Simulation summary

An O atom (neighbours Ga at 2.02 Å (which has 5 O), In at 2.08 Å (5 O), In at 2.10 Å (5 O), Zn at 2.40 Å (5 O); 2.55 Å from the defect) at an O vacancy holding one H (charge -1; as H on metal; the missing O was bonded to 1 In, 1 Ga and 1 Zn; nearest metals In at 1.6 Å, Ga at 1.7 Å, Zn at 2.5 Å, Zn at 2.7 Å and Ga at 3.7 Å) in a-InGaZnO4 was studied in r²SCAN (remark: such values missed their lab check; a learned potential made the glass; metals trap two of the electrons, and in HSE06 such forms are almost never as stable as charge +1), where its nuclear quadrupole coupling constant C_Q of ¹⁷O equals 4.03 MHz and its asymmetry parameter η of the electric field gradient tensor equals 0.08.
Tricarbonyl(1,3-cyclohexadiene)ruthenium adsorbed on a full inhibitor layer of acetic acid (bound by AcOH + OH* → C2H3O2* + H2O; 3.4 per nm²) on amorphous SiO2 with 4.1 OH per nm² (1.45 nm² cell) was studied in transition-state theory on r2SCAN+rVV10 (remark: not checked against measurements; one patch of a glass that a learned potential made; the slab has a lower form; with estimated vibrations), where its activation energy for molecular desorption from the Arrhenius equation at 250 °C equals 0.62 eV, its log10 of the attempt frequency for molecular desorption in s⁻¹ at 250 °C equals 18.1, its log10 of the rate coefficient for molecular desorption in s⁻¹ at 150 °C equals 10.6, its log10 of the rate coefficient for molecular desorption in s⁻¹ at 250 °C equals 12.1 and its log10 of the rate coefficient for molecular desorption in s⁻¹ at 350 °C equals 13.0.
β-AgMgSb (structure optimized with r2SCAN) was studied in LAK + Boltzmann transport with a constant mean free path (remark: not checked against measurements), where its orbital contribution to the transverse MR ratio (3-axis avg., B·λ = 100 T·nm) equals 1.6 %, its orbital contribution to the transverse MR ratio (3-axis avg., B·λ = 1000 T·nm) equals 74 %, its orbital LMR at B × MFP = 100 T nm (mean of three axes) equals 0.22 % and its orbital LMR at B × MFP = 1000 T nm (mean of three axes) equals 4.1 %.
Within DD-PBE0, molecular O2 trapped interstitially in an amorphous In/Ga/Zn oxide, In:Ga:Zn = 2:1:3 (at a site beside a void where it rests at charge 0 as a triplet O2 molecule, with O bonded to Zn at 2.39 Å, and O bonded to Zn at 2.20 Å, Zn at 2.35 Å, Fermi level at the conduction band minimum, against O2 gas) (remark: a learned potential made the glass; not checked against measurements, and a related check on crystals missed; without dispersion; one site in one model) is found to have a defect formation energy, q = 0 of 1.56 eV, a defect formation energy, q = -1 of 0.54 eV and a defect formation energy, q = -2 of -0.53 eV.
Intact adsorbed SF4 on bare Si(100) slab with p(2×2) dimer buckling (adsorbed at an areal density of 0.85/nm²) was studied in r2SCAN on r2SCAN+rVV10 geometries (remark: at best metastable, as a reacted form is lower), where its E_vac(with adsorbate) − E_vac(without adsorbate) equals 0.66 eV.
Within PBE0-D3(BJ) on r2SCAN+rVV10 geometries, the reaction P-O + H2O → P-OH + H-O of one molecule with one P-O bond in borophosphosilicate glass (Si28B6P4O75, B:P:Si = 3:2:14) (one typical site, d(P–O) = 1.56 Å, ∠P–O–Si = 151°, attacked P coordination 4 O, leaving O coordination 1 P + 1 Si) (remark: barely checked against measurements; the glass is a bond-switching model; other bonds change too; probably about 0.2 eV too low, to judge by coupled cluster on molecules; the highest of 2 saddles; the H passes by way of another atom; includes the molecule's move from another atom, where it may react more easily; a higher saddle may lie on the way) is found to have a transition-state energy above the molecule's lowest state beside the bond of 2.28 eV.
Within rev-vdW-DF2, HCO adsorbed on W(110) (remark: this method missed its lab check) is found to have a formation energy relative to CH4(g), H2O(g) and H2(g) of 0.00 eV.
A Pt substitutional on Ga in GaN (spin state with total moment 3 μB for defect charge 0 and 2 μB for defect charge -1) was studied in HSE (remark: such energies were too low in their lab check), where its E_em^vert (e⁻ capture, initial q = 0) equals 0.30 eV, its vertical optical ionization energy, electron to the conduction band, initial charge state -1 equals 1.48 eV, its vertical luminescence energy for valence-band hole capture, initial defect charge -1 equals 1.73 eV and its vertical photoionization energy for hole emission from charge state 0 equals 2.91 eV.
the reaction Ru(tmm)(CO)3* + O* → Ru(tmm)(CO)2* + CO2* on Ru(0001) precovered with 5.0 O per nm² (1.59 nm² cell, tmm: trimethylenemethane) was studied in optB88-vdW//rev-vdW-DF2 (remark: the same calculation in rev-vdW-DF2 missed its lab check on clean surfaces' barriers; the clean surface's cell may differ in width; the clean surface's value is doubtful), where its transition-state energy relative to that on the clean surface, both referenced to the gas phase equals 1.22 eV.
Within r²SCAN, W on Hf's site in monoclinic HfO2 (P21/c) (net spin 2 μB at charge -2 and 1 μB at charge -3, in a metastable form at charge -3) (remark: one charge is never the lowest (negative U); the same atoms are lower as another defect; one charge would lose its carrier to a band; this method missed its lab check) is found to have a (2-/3-) CTL above the VBM of 4.74 eV and a (2-/3-) CTL below the CBM of -0.16 eV.
Within ωB97X-D3(BJ), the gas-phase ligand exchange Ni(acac)2 + AlCl3 → Ni(acac)Cl + Al(acac)Cl2 (acac: acetylacetonate) (remark: a ground state's spin is unsure) is found to have a ΔS of reaction at 1 bar and 298 K of 6.1 J/(mol K) and a zero-point energy correction to the reaction enthalpy of 2.3 kJ mol⁻¹.
the gas-phase dissociative ionization e⁻ + InMe2(OCH2CF3) → InMe(OCH2CF3)⁺ + CH3 + 2 e⁻ was studied in B2GP-PLYP-D3(BJ)//ωB97X-D3(BJ) (remark: not checked against measurements), where its minimum energy thermochemically required for the reaction at 0 K equals 9.19 eV.